Calculated properties

Formula & Symmetry & Case & Theory & Remark & E_surf [J/m²] \\
\hline
Ir3Ni7(110) surface & C2/m & 10.4-Å-thick slab & GGA-PBEsol & - & 2.84 \\
CeNi2Si2(100) surface & I4/mmm & 8.0-Å-thick slab & GGA-PBEsol & - & 1.87 \\
BaAu2Al3 & C2/m & (110) surface, 4.2 Å film & GGA-PBEsol & - & 0.91 \\
W2Mo(001) surface & Cmcm & 11.1-Å-thick slab & GGA-PBEsol & - & 3.44 \\
hexagonal K3Bi(0001) surface & P6_3/mmc & 5.4-Å-thick slab & r²SCAN & - & 0.20 \\
CsVCl6 & F-43m & (110) surface, 10.6 Å film & r2SCAN+SOC & doubtful: it includes the strain energy of another functional's geometry & 0.06 \\
CoNi2Zn(100) surface & I4/mmm & 7.1-Å-thick slab & HSE12 & doubtful: it includes the strain energy of another functional's geometry & 1.10 \\
FePt5Zn4 & P4/mmm & (110) surface, 4.0 Å film & r²SCAN & - & 1.85 \\
Ta2Nb2Ru & I4/mmm & (001) surface, 16.3 Å film & GGA-PBEsol & - & 3.43 \\
TaNi4P2(001) surface & P4_2/mnm & 7.0-Å-thick slab & r2SCAN+rVV10 & doubtful: it includes the strain energy of another functional's geometry & 2.47 \\
TaNbWSi6(110) surface & Fmm2 & 8.0-Å-thick slab & GGA-PBEsol & - & 2.64 \\
Ca4Au5In(110) surface & P4/mmm & 7.6-Å-thick slab & GGA-PBEsol & - & 0.67 \\
Ca4N2BrI(11-20) surface & R-3m & 5.6-Å-thick slab & HSE & - & 0.80 \\
Ti5TaN6 & C2/m & (010) surface, 9.0 Å film & r2SCAN+D3(BJ)-ATM+SOC & doubtful: it includes the strain energy of another functional's geometry & 2.99 \\
MnAg3S4(100) surface & I-42m & 5.6-Å-thick slab & r²SCAN & - & 0.47 \\
PtB(11-20) surface & P-3m1 & 7.7-Å-thick slab & r2SCAN+SOC & doubtful: it includes the strain energy of another functional's geometry & 1.91 \\
KAlTi2O6(100) surface & C2/c & 8.4-Å-thick slab & MACE-MPA-0 (machine-learned potential) & - & 1.08 \\
LuBiO3(100) surface & Pnma & 9.1-Å-thick slab & r²SCAN & - & 0.99 \\
BaMg2Zn2Ge2(11-20) surface & R-3m & 6.7-Å-thick slab & GGA-PBEsol & - & 0.64 \\
Pt8PdAl2(100) surface & C2/m & 13.3-Å-thick slab & optB88-vdW & doubtful: it includes the strain energy of another functional's geometry & 2.07 \\
HfNb5C4(100) surface & C2/m & 13.2-Å-thick slab & HSEsol & doubtful: it includes the strain energy of another functional's geometry & 2.53 \\
LaPtPdIn(11-20) surface & R3m & 4.6-Å-thick slab & HSE12s+SOC & doubtful: it includes the strain energy of another functional's geometry & 1.08 \\
Hf2NiSi2(010) surface & C2/m & 3.8-Å-thick slab & HSEsol & doubtful: it includes the strain energy of another functional's geometry & 2.62 \\
Hf3IrAu2Al3 & P-62m & (10-10) surface, 17.3 Å film & GGA-PBEsol & - & 2.07 \\